formula & space group & system & method & result \\
\hline
Sr$_3$Ti$_2$ZrO$_9$ & P$\bar{3}$m1 & ε$_{biax}$ = +2.4% in the (0001) plane & rigid-ion Morse (force field) & energy relative to the unstrained cell 14.85 meV/atom; mean in-plane stress, positive in tension 7.487 GPa \\
AuSiAs & R3m & +3% uniaxial strain parallel to [11$\bar{2}$0] & PET-OMAD-S (machine-learned potential) & energy relative to the unstrained cell 4.518 meV/atom; uniaxial stress, positive in tension 2.082 GPa \\